Computed values

cubic CuCr₄AlSe₈ [F4̄3m, no. 216]; DFT-r2SCAN; lattice parameter a: 10.48 angstrom
tetragonal Cu₂CdSiSe₄ [I4̄2m, no. 121]; DFT-r2SCAN; lattice parameter a: 5.739 angstrom; c: 10.89 angstrom